First-principles data

crystal  space group  case  method  average volume per atom [Å³/atom]
TaNbAsP  Pc  +1.5% biaxial strain in the (010) plane  GGA-PBEsol  16.7